Crystal, Symmetry, System, Functional, Remark, Result
Au, #139, "(001) surface plane, 7.2 Å thick", DFT-PBEsol, doubtful, N(E) within ~0.2 eV of EF 0.320 states/eV per atom
Ag2 F1, #164, "(10-10) surface plane, 12.5 Å thick", DFT (LDA), -, N(E) within ~0.2 eV of EF 0.112 states/eV per atom
3R-NbSe2, -, "two-dimensional crystal, 4-layer stack", PBE+D3(BJ), "doubtful: the k-mesh, or the interpolation on it, may be too coarse", N(E) within ~0.2 eV of EF 0.872 states/eV per atom
Ag1 Mg2, #139, "(001) surface plane, 15.1 Å thick", r²SCAN+D3(BJ), "doubtful: the k-mesh, or the interpolation on it, may be too coarse", N(E) within ~0.2 eV of EF 0.245 states/eV per atom
C1 N1 Ti2, #166, "(11-20) surface plane, 4.5 Å thick", WC, -, N(E) within ~0.2 eV of EF 0.413 states/eV per atom
PbSn4, I-4m2, -, r²SCAN+SOC, doubtful, N(E) within ~0.2 eV of EF 0.093 states/eV per atom
SnCdTe2, R-3m, -, DFT-PBEsol, -, N(E) within ~0.2 eV of EF 0.276 states/eV per atom; average band velocity magnitude at EF 6.376 10⁵ m/s
Co5 Ru1, #10, "(001) surface plane, 12.4 Å thick", DFT (r2SCAN), -, N(E) within ~0.2 eV of EF 0.838 states/eV per atom; spin polarization ratio near the Fermi energy -40.04 %; largest on-site spin moment 1.990 Bohr magnetons